Simulation summary

1. trigonal MoNbN2 [P3m1]: PET-OMat-S (machine-learned potential) C44 240.0 GPa, Poisson's ratio (Voigt–Reuss–Hill average) 0.248, longitudinal acoustic velocity (polycrystalline average) 8.204 km/s, vt (polycrystal) 4.747 km/s, θD from elastic constants 714.7 K
2. trigonal MoTiCN [P3m1]: PET-OMAD-S (machine-learned potential) C44 124.5 GPa, Poisson's ratio (Voigt–Reuss–Hill average) 0.268, longitudinal acoustic velocity (polycrystalline average) 8.346 km/s, vt (polycrystal) 4.699 km/s, θD from elastic constants 722.4 K